DFT results

DFT (LDA) predicts that Mg$_3$GeC$_2$N$_6$ in C2/m has a m$_e$* of 0.77 m_0.
DFT-r2SCAN predicts that Ba$_2$RuGaO$_6$ in Fm$\bar{3}$m (remark: not the ground state) has a net magnetic moment μ of 0.30 μB per atom.
DFT-r2SCAN gives NiAs-type titanium monoarsenide (pressure: 4 GPa) an electronic density of states near the Fermi level (within about 0.2 eV) of 0.732 states/eV per atom, an average electron speed at the Fermi level of 3.251 10⁵ m/s, a Drude plasma energy ħω_p averaged over directions of 3.575 eV, a free-carrier plasma energy in the ab plane of 3.081 eV, a Drude plasma energy ħω_p along the c axis of 4.398 eV and a product of resistivity and electron mean free path, averaged over directions of 13.11 10⁻¹⁶ Ω m².
DFT (LDA) predicts that Ag$_2$Al$_2$S$_3$O in Pc has a ΔH$_f$ of -1.16 eV atom⁻¹.